CdZn4S5 in Cm, neutral Cd-on-Zn antisite (site 1 of 4), 30-atom cell, from the pure elements
functional: r²SCAN
E_form: 0.47 eV

Ti6MoCu in I4/mmm, neutral Cu vacancy, 32-atom cell, from the pure elements
functional: vdW-DF-cx
remark: doubtful: it includes the strain energy of another functional's geometry
E_form: 1.90 eV